We ran DFT (r2SCAN) on Ni2PtCu in I-4m2 and found that its colour CIELAB (L*) is 85, its colour CIELAB (a*) is 0.00, its colour CIELAB (b*) is 4 and its colour CIELAB (C*) is 4. We ran DFT (r2SCAN) on tetragonal La₂IrPd₃Sb₄ (lanthanum iridium palladium antimonide) in #115 and found that its states at the Fermi level per eV per atom of its element (La 5d) is 0.53, its states at the Fermi level per eV per atom of its element (La 4f) is 0.088, its states at the Fermi level per eV per atom of its element (Ir 5d) is 0.97, its states at the Fermi level per eV per atom of its element (Pd 4d) is 0.20, its states at the Fermi level per eV per atom of its element (Sb 5s) is 0.039 and its states at the Fermi level per eV per atom of its element (Sb 5p) is 0.29.